Simulation summary

Crystal; Symmetry; Theory; Result
BaMnO2 (barium manganese oxide); I-42d; r²SCAN+U; calculated direct band gap 2.79 eV
InTiF4 (indium titanium fluoride); Pnma; r²SCAN+U; calculated direct band gap 1.98 eV
Cr2ReO6; P42/mnm; r²SCANh; "calculated direct band gap 1.43 eV; volumetric mass density 7.01 g/cm^3; E_hull (compound itself excluded from the hull) -1 meV atom⁻¹"
CsBeVS3 (cesium beryllium vanadium sulfide); Pnma; r²SCAN; calculated direct band gap 0.69 eV
BaSO4; Cmcm; HSE; "calculated direct band gap 6.79 eV; calculated electronic band gap E_g with SOC included 6.79 eV"
Ba2HF3; Pn-3m; HSE; calculated direct band gap 4.41 eV
Li4Be3O5 (lithium beryllium oxide); C2; HSE; calculated direct band gap 7.69 eV
RbKBa5MgFe4W2O19; P3m1; HSE; calculated direct band gap 3.48 eV
PtAlNbO6 (platinum aluminum niobium oxide); P42nm; r²SCAN; calculated direct band gap 1.48 eV
NbRuS4 (niobium ruthenium sulfide); Pm; r²SCAN+rVV10; calculated direct band gap 0.42 eV
BeCN2; Cc; HSE; calculated direct band gap 5.14 eV
KNaBa2CrRu2TaO12; Cmme; HSE; calculated direct band gap 0.44 eV
InVO3 (indium vanadium oxide); Pbcm; r²SCAN+U; calculated direct band gap 1.05 eV
Zr2MoO7 (zirconium molybdenum oxide); P4/mbm; r²SCAN+rVV10; calculated direct band gap 1.07 eV
Te2Se2O3; P-1; r²SCAN+rVV10; calculated direct band gap 1.64 eV
AlAsF6; R-3; HSE; calculated direct band gap 6.48 eV